crystal  space group  system  theory  remark  result
monoclinic ZrO<sub>2</sub>  No. 14  complex formed by a N substitutional on O and an Al substitutional on Zr, charge +1, spin 1/2, on the O site with 3 Zr at a mean 2.09 Å, about C1 symmetry, nucleus: O with 3 Zr at 2.11 to 2.23 Å and 1 Al at 2.41 Å, 2.7 Å from the atom with the most spin  DD-PBE0 on HSE06 geometries  this charge is never the stable one  isotropic part of the ¹⁷O hyperfine tensor -6.54 MHz; uniaxial hyperfine constant b of the oxygen-17 nucleus (A∥ = a + 2b) -3.93 MHz; nuclear quadrupole coupling constant of ¹⁷O -0.45 MHz; local spin population from Voronoi analysis 0.022 electrons
corundum (Al<sub>2</sub>O<sub>3</sub>)  -  complex formed by a native O interstitial and a Ge substitutional on Al, charge 0, spin 1/2, about C1 symmetry, nucleus: O with 1 Ge at 1.84 Å, 1 O at 1.85 Å and 2 Al at 1.90 to 2.02 Å, part of the defect, 1.85 Å from the atom with the most spin  PBEsol on HSE06 geometries  this charge is never the stable one  isotropic part of the ¹⁷O hyperfine tensor -51.2 MHz; uniaxial hyperfine constant b of the oxygen-17 nucleus (A∥ = a + 2b) -72.6 MHz; nuclear quadrupole coupling constant of ¹⁷O 4.80 MHz; local spin population from Voronoi analysis 0.415 electrons
α-quartz SiO2  P3221  Ga on Si's site next to Zr on Si's site, charge 0, spin 1/2, about C1 symmetry, nucleus: O with 1 Ga at 1.93 Å and 1 Zr at 2.05 Å, with the most spin  HSE06  HSE06, which gave the structure, may spread the hole too far  isotropic part of the ¹⁷O hyperfine tensor -40.5 MHz; uniaxial hyperfine constant b of the oxygen-17 nucleus (A∥ = a + 2b) -118 MHz; nuclear quadrupole coupling constant of ¹⁷O -13.7 MHz; electric field gradient asymmetry parameter 0.21; local spin population from Voronoi analysis 0.804 electrons; site-projected net spin of s character (PAW sphere) 0.011 electrons
baddeleyite-type HfO<sub>2</sub>  -  complex formed by a Ba substitutional on Hf and a Ba substitutional on Hf, charge -1, spin 1/2, about C1 symmetry, nucleus: O with 1 O at 2.01 Å and 3 Hf at 2.07 to 2.28 Å, 2.01 Å from the atom with the most spin  HSE06  this charge is never the stable one  isotropic part of the ¹⁷O hyperfine tensor -94.2 MHz; uniaxial hyperfine constant b of the oxygen-17 nucleus (A∥ = a + 2b) -70.5 MHz; nuclear quadrupole coupling constant of ¹⁷O -6.36 MHz; electric field gradient asymmetry parameter 0.08; local spin population from Voronoi analysis 0.433 electrons; site-projected net spin of s character (PAW sphere) 0.014 electrons
HfZrO4  Pc  Ag on Hf's site, polar orthorhombic phase, Hf and Zr in alternate (001) planes, charge -2, spin 1/2, about C1 symmetry, nucleus: O with 2 Zr at 2.12 to 2.19 Å, 1 Hf at 2.19 Å and 1 Ag at 2.21 Å, 2.21 Å from the atom with the most spin  HSE06  -  isotropic part of the ¹⁷O hyperfine tensor -43.9 MHz; uniaxial hyperfine constant b of the oxygen-17 nucleus (A∥ = a + 2b) -15.0 MHz; local spin population from Voronoi analysis 0.088 electrons; site-projected net spin of s character (PAW sphere) 0.006 electrons; site-projected net spin of p character (PAW sphere) 0.076 electrons
rutile SnO2  P42/mnm  In on Sn's site next to In on Sn's site, charge +1, spin 3/2, about C1 symmetry, nucleus: O with 2 Sn at 2.16 to 2.18 Å and 1 In at 2.30 Å, 3.37 Å from the atom with the most spin  DD-PBE0 on HSE06 geometries  a lower, rearranged state exists; a state with opposed spins is lower; the ground state is unsure  isotropic part of the ¹⁷O hyperfine tensor -16.9 MHz; uniaxial hyperfine constant b of the oxygen-17 nucleus (A∥ = a + 2b) -43.9 MHz; nuclear quadrupole coupling constant of ¹⁷O -13.6 MHz; local spin population from Voronoi analysis 0.900 electrons